First-principles data

| Crystal | Symmetry | Method | Remark | Enthalpy of formation [eV atom⁻¹] |
|---|---|---|---|---|
| tetragonal Pd3PtFe4 | P4/mmm | PET-OMat-S (machine-learned potential) | - | -0.11 |
| rhombohedral CrRaF6 | R-3m | GGA-PBEsol | - | -3.07 |
| rhombohedral Al2Ga3In2P7 | R3m | GGA-PBEsol | - | -0.37 |
| orthorhombic SnAg5Ca5Li | Imm2 | GAM | doubtful: it includes the strain energy of another functional's geometry | -0.13 |
| orthorhombic AlGaSe3 | Cmc2_1 | PET-OMat-S+D3(BJ) (machine-learned potential) | - | -0.70 |
| rhombohedral Pb2BaP2O8 | R3m | LAK | doubtful: it includes the strain energy of another functional's geometry | -2.54 |
| rhombohedral V3Sb2 | R-3m | GGA-PBEsol | - | -0.18 |
| monoclinic GaAgMg2SeS3 | Cm | r²SCAN | - | -1.11 |
| Al5Sb3As2 | C2 | r²SCAN | - | -0.39 |
| tetragonal CdRb2SiTe4 | I-42m | PET-OMAD-S (machine-learned potential) | - | -0.58 |
| cubic Pt7Zr | Fm-3m | r²SCAN | - | -0.52 |
| rhombohedral SnCr2CoO6 | R3 | BEEF-vdW | doubtful: it includes the strain energy of another functional's geometry | -1.61 |
| Mg2Pd6B | Fm-3m | mBEEF | - | -0.68 |
| Cs2YScO4 | P-3m1 | rSCAN | doubtful: it includes the strain energy of another functional's geometry | -2.82 |
| triclinic C10H10Cl2CdN6O2 | P-1 | r2SCAN+D3(BJ) | doubtful: it includes the strain energy of another functional's geometry | -0.34 |
| Mg2AgBr5 | Cmcm | r2SCAN+D3(BJ) | - | -1.46 |
| Sr2Mg2ZnCu3Si4 | Cm | GGA-PBEsol | - | -0.30 |
| NbV2Ge | Ama2 | MS1 | doubtful: it includes the strain energy of another functional's geometry | -0.33 |
| Mg10N4SeS3 | P1 | TM | doubtful: it includes the strain energy of another functional's geometry | -0.98 |
| trigonal BiNa3As6Se12 | P-3 | r²SCAN | - | -0.43 |
| orthorhombic ordered PtGe0.5Si0.5 | Pmc2_1 | WC | doubtful: it includes the strain energy of another functional's geometry | -0.60 |
| orthorhombic PbCu2BeSe4 | Ama2 | HSE | doubtful: it includes the strain energy of another functional's geometry | -0.40 |
| WSn3S4Se4 | Pm | rev-vdW-DF2 | - | -0.40 |
| trigonal Al3Cu2Pt | P-3m1 | BEEF-vdW | - | -0.46 |
| NbWMoTe6 | P3m1 | vdW-DF3-opt1 | - | -0.22 |
| tetragonal Zn2GaZr | I4/mmm | PET-OMAD-S (machine-learned potential) | - | -0.25 |
| RhBO3 | R-3c | HSE | doubtful: it includes the strain energy of another functional's geometry | -1.78 |
| trigonal ordered Sn0.3125Ge0.625Si0.0625 | P3m1 | SCAN | doubtful: it includes the strain energy of another functional's geometry | 0.10 |
| hexagonal Ag2Ni7 | P-62m | MACE-MPA-0 (machine-learned potential) | - | 0.26 |
| triclinic ordered LiAl0.5Ga0.5SeTe | P1 | PET-OMAD-S (machine-learned potential) | - | -0.73 |
| Sc3GeN | Pm-3m | N12 | - | -1.14 |
| HfTiNbPb | P4mm | PET-MAD-S 1.6 (machine-learned potential) | - | -0.09 |